Simulation summary

We ran optB88-vdW//r2SCAN+rVV10 on the reaction C2H6ClOSi* + H* → C2H7ClOSi at a full inhibitor layer of dichlorodimethylsilane (bound by SiMe2Cl2 + H* → SiC2H6Cl* + HCl; 3.6 per nm²) on amorphous Al2O3 with 7.2×10¹⁴ OH/cm² (in-plane cell area 1.11 nm²) (remark: r2SCAN+rVV10 missed its lab check on layers' densities and losses; one patch of a glass that a learned potential made; the slab has a lower form) and found that its activation barrier is 0.62 eV, its reaction energy (to the adsorbed products) is 0.51 eV, its reaction energy (to the separated products) is 1.38 eV and its desorption energy of the gaseous product is 0.87 eV.